| crystal | space group | method | energy of formation [eV per atom] | experimental value |
|---|---|---|---|---|
| orthorhombic MgBaH4 | Cmcm | HSE06 hybrid DFT | -0.5 | - |
| trigonal ReLiO4 | P31c | r²SCAN+rVV10 | -1.9 | ReLiO4 (phase not stated): formation enthalpy -253.4 kcal/mol (298 K) |